Computed values

Task: estimate the transition-state theory on optB88-vdW//r²SCAN+rVV10 result for H2 adsorbed on amorphous HfO2 with 6.7 OH per nm², carrying the product of O-H* + Ru(PhEt)(Et-chd) → O-Ru(PhEt)(Et-chd·H)* (1.19 nm² cell, gas at 10 Pa) (remark: not checked against measurements; one patch of a glass that a learned potential made; the precursor's own reaction is doubtful).
Answer: common logarithm of the fraction of sites occupied by the intact molecule at equilibrium at 250 °C, disregarding reactions -7.1

Q: What does transition-state theory on rev-vdW-DF2//r²SCAN+rVV10 give for the reaction [C11H19O2]* + Ru(tmm)(CO)3 → [C11H19O2]Ru(tmm)(CO)2* + CO (Ru(tmm)(CO)3 = tricarbonyl(trimethylenemethane)ruthenium) at a full inhibitor layer of 2,2,6,6-tetramethyl-3,5-heptanedione (enol) (bound by Hthd → C11H19O2* + ½ H2; 1.7 per nm²), less one molecule per cell, on bare TiN(100) (1.78 nm² cell, gas at 10 Pa) (remark: not checked against measurements; a lower path may exist; a structure isn't fully relaxed; from a constrained structure, not a true saddle; its electronic state is in doubt; with estimated vibrations)?
A: The kB T² d ln k/dT for the reaction from the adsorbed state at 250 °C is 3.89 eV, the log10 of the rate constant from the adsorbed state in s⁻¹ at 250 °C is -24.4 and the log10 of the reaction probability at 250 °C is -34.6.